Computed values

With HSE06, we obtain for β-TiCu4 (after r2SCAN structural relaxation, unit cell with b < a < c) a ballistic conductance per area (across the (001) plane) of 0.458 ×10¹⁵ S/m², a ballistic conductance per area (across the (100) plane) of 0.419 ×10¹⁵ S/m², a ballistic conductance per area (across the (010) plane) of 0.507 ×10¹⁵ S/m², a ballistic conductance per area (across the (110) plane) of 0.462 ×10¹⁵ S/m², a ballistic conductance per area (across the (101) plane) of 0.415 ×10¹⁵ S/m² and a ballistic conductance per area (across the (011) plane) of 0.492 ×10¹⁵ S/m².
With optB88-vdW//r2SCAN+rVV10, we obtain for SiH4 adsorbed on Si0.5Ge0.5(100)-(2×1), with one Cl on each dimer atom (1.22 nm² cell) (remark: not checked against measurements; one random arrangement of the alloy) a molecular adsorption energy (negative if bound) of -0.19 eV.
With rev-vdW-DF2, we obtain for monolayer H-MoTe2 on a polar monolayer of α-In2Se3 (2×2 on √3×√3 cells, rotated by 30°, the polar layer strained to fit, the polar layer's dipole away from H-MoTe2, which lies on its sixfold side) (remark: not checked against measurements; rough, as the gap is nearly or fully closed) an interlayer binding energy of 17.03 meV/Å² and an interlayer spacing between the facing atomic planes of 3.480 Å.
Calculations on CH2N* → CH2* + N* on the Si-terminated C54-TiSi2(111) surface with optB88-vdW//rev-vdW-DF2 (remark: not checked against measurements) yield a reaction energy (each species adsorbed separately) of -0.71 eV.
With r2SCAN+rVV10, we obtain for wurtzite AlN with Sc on 50% of the cation sites ((0001) film at -1% biaxial strain, one quasi-random Al24Sc24N48 cell) an effective coordination number of Al of 4.0, a mean bond length of Al of 1.909 Å, an effective coordination number of Sc of 4.0, a mean bond length of Sc of 2.085 Å, an effective coordination number of N of 3.8 and a mean bond length of N of 1.977 Å.
Calculations on orthorhombic Pd2As in Cmc21 (r²SCAN meta-GGA geometry, axes labelled b, c, a from longest to shortest) with r2SCAN + Boltzmann transport with a constant relaxation time (remark: this method missed its lab check on Hall coefficients for a constant mean free path) yield an ordinary weak-field Hall coefficient at 295 K (negative if electron-like) (field along a) of -12.1 ×10⁻¹⁰ m³/C, an ordinary weak-field Hall coefficient at 295 K (negative if electron-like) (field along b) of 1.41 ×10⁻¹⁰ m³/C, an ordinary weak-field Hall coefficient at 295 K (negative if electron-like) (field along c) of 1.79 ×10⁻¹⁰ m³/C and an ordinary weak-field Hall coefficient at 295 K (negative if electron-like) (averaged over directions) of -2.96 ×10⁻¹⁰ m³/C.
With r2SCAN ΔSCF on r2SCAN+rVV10 geometries, we obtain for an N atom (in a molecule with no bond to the surface; bonded to 2 C and Hf; one of 4 alike) of intact adsorbed Hf(NEtMe)4 on a-SiO2 (4.1 Si-CH3/nm²) (at a coverage of 0.69/nm²) (remark: its lab check passed, but had no case like this; one small patch, and a learned potential made the glass) a core-level N 1s binding energy (from the vacuum level of the adsorbate-free surface, calibrated to one measured line) of 402.09 eV.
Calculations on an adlayer of atomic I on Ru(0001) (1.02 nm² cell) with rev-vdW-DF2 yield a work function (3.9 per nm²) of 4.36 eV, a mean Bader charge per adsorbate (3.9 per nm²) of -0.17 e, a work function (4.9 per nm²) of 4.36 eV, a mean Bader charge per adsorbate (4.9 per nm²) of -0.18 e, a work function (5.9 per nm²) of 4.43 eV and a mean Bader charge per adsorbate (5.9 per nm²) of -0.18 e.
Calculations on Ti(OMe)4 adsorbed on bare Rh(111) (coverage 1.01 per nm², intact) with r2SCAN+rVV10 yield a shortest bond from adsorbate Ti to surface Rh of 2.37 Å, a shortest bond from adsorbate O to surface Rh of 2.08 Å, a largest change in Ti-O bond length on adsorption of 0.205 Å and a largest change in C-O bond length on adsorption of 0.015 Å.
With r2SCAN+rVV10, we obtain for the rutile modification of TiO2 ((100) film strained 25% of the way to the lattice of MoO2, space group Pnnm) (remark: not checked against measurements) a mean bond length of Ti of 1.950 Å, a shortest bond of Ti of 1.935 Å, an effective coordination number of Ti of 6, a largest displacement of Ti from its ideal site of 0.00 Å and a largest displacement of O from its ideal site of 0.03 Å.
With ωB97M-V//ωB97X-D3(BJ), we obtain for gaseous GaCl2Br (name: bromodichlorogallium) a Ga 4s share of the extra electron's orbital in the relaxed anion of 36 %, a Cl 3p share of the extra electron's orbital in the relaxed anion of 22 %, a Ga 4p share of the extra electron's orbital in the relaxed anion of 20 %, a Br 4p share of the extra electron's orbital in the relaxed anion of 14 %, a share of the extra electron's orbital in the relaxed anion that lies outside the free atoms' occupied shells of 7 % and a root-mean-square radius of the extra electron's orbital in the relaxed anion of 2.1 Å.
With ωB97M-V/C-PCM//B3LYP-D4, we obtain for Si-Si scission by NH3(aq) (Si model cluster: Si(SiH3)(OH)2-SiH3) (3 additional explicit H₂O, etchant at 1 mol L⁻¹, associative reaction path) (remark: this method missed its lab check) a Gibbs energy of the product complex relative to the separated reactants (25 °C) of -55.7 kJ/mol.